Simulation summary

ScNiB2 in Pnma / r2SCAN / formation energy per atom -0.6 eV per atom
SrAl(HAsO4)(AsO4)·2H2O in No. 4 / r²SCAN+rVV10 / formation energy per atom -1.8 eV per atom